Computed values

r2SCAN run on Ni3Ir [#44] finished: ⟨q_Bader⟩(Ni) = 0.15 e, ⟨q_Bader⟩(Ir) = -0.46 e
r2SCAN run on ScTi2N2 [#71] finished: ⟨q_Bader⟩(Sc) = 1.55 e, ⟨q_Bader⟩(Ti) = 1.20 e, ⟨q_Bader⟩(N) = -1.97 e
r2SCAN run on SrPd7Sb2P2 [#12] finished: ⟨q_Bader⟩(Sr) = 1.46 e, ⟨q_Bader⟩(Pd) = -0.27 e, ⟨q_Bader⟩(Sb) = 0.46 e, ⟨q_Bader⟩(P) = -0.23 e
r2SCAN run on CaLaMg4Ir2 [#38] finished: ⟨q_Bader⟩(Ca) = 1.31 e, ⟨q_Bader⟩(La) = 1.22 e, ⟨q_Bader⟩(Mg) = 1.18 e, ⟨q_Bader⟩(Ir) = -3.62 e
r²SCAN+U run on Pb2CoWO6 (lead cobalt tungstate) [#12] finished: ⟨q_Bader⟩(Pb) = 1.47 e, ⟨q_Bader⟩(Co) = 1.46 e, ⟨q_Bader⟩(W) = 3.15 e, ⟨q_Bader⟩(O) = -1.26 e
r²SCAN+rVV10 run on ZnSb2 [#14] finished: ⟨q_Bader⟩(Zn) = 0.32 e, ⟨q_Bader⟩(Sb) = -0.16 e
r2SCAN run on VFe3Co2 [C2/m] finished: ⟨q_Bader⟩(V) = 0.94 e, ⟨q_Bader⟩(Fe) = 0.01 e, ⟨q_Bader⟩(Co) = -0.48 e
r2SCAN run on TaCoGa [#187] finished: ⟨q_Bader⟩(Ta) = 1.03 e, ⟨q_Bader⟩(Co) = -0.67 e, ⟨q_Bader⟩(Ga) = -0.36 e
r2SCAN run on Ca2Rh5InSi2 [#127] finished: ⟨q_Bader⟩(Ca) = 1.36 e, ⟨q_Bader⟩(Rh) = -0.95 e, ⟨q_Bader⟩(In) = 0.42 e, ⟨q_Bader⟩(Si) = 0.80 e
r2SCAN run on Y2TeO6 [#14] finished: ⟨q_Bader⟩(Y) = 2.29 e, ⟨q_Bader⟩(Te) = 3.43 e, ⟨q_Bader⟩(O) = -1.34 e
r2SCAN run on ZrTiB4 [P6/mmm] finished: ⟨q_Bader⟩(Zr) = 1.58 e, ⟨q_Bader⟩(Ti) = 1.56 e, ⟨q_Bader⟩(B) = -0.79 e
r²SCAN+rVV10 run on Rb2MgGeCl6 [#225] finished: ⟨q_Bader⟩(Rb) = 0.89 e, ⟨q_Bader⟩(Mg) = 1.74 e, ⟨q_Bader⟩(Ge) = 1.23 e, ⟨q_Bader⟩(Cl) = -0.79 e
r²SCAN+rVV10 run on C15H15N3O5S [#2] finished: ⟨q_Bader⟩(C) = 0.31 e, ⟨q_Bader⟩(H) = 0.17 e, ⟨q_Bader⟩(O) = -1.33 e, ⟨q_Bader⟩(N) = -1.35 e, ⟨q_Bader⟩(S) = 3.40 e
r2SCAN run on ErNiB4 [#55] finished: ⟨q_Bader⟩(Er) = 1.72 e, ⟨q_Bader⟩(Ni) = 0.22 e, ⟨q_Bader⟩(B) = -0.49 e
r2SCAN run on Tl2CrO4 [C2/m] finished: ⟨q_Bader⟩(Tl) = 0.84 e, ⟨q_Bader⟩(Cr) = 2.15 e, ⟨q_Bader⟩(O) = -0.96 e
r²SCAN+rVV10 run on Ba2Pd4InBi3 [#115] finished: ⟨q_Bader⟩(Ba) = 1.28 e, ⟨q_Bader⟩(Pd) = -0.67 e, ⟨q_Bader⟩(In) = 0.29 e, ⟨q_Bader⟩(Bi) = -0.06 e